Within phonons at Γ and the response to a field (r2SCAN+rVV10), ZnSe2O5 (zinc diselenite) in Pbcn (temperature: 300, carriers: holes, doping: 19) is found to have a static dielectric constant ε_s (AMSET input) of 11.4 and a polar phonon effective energy ħω_eff of 45 meV.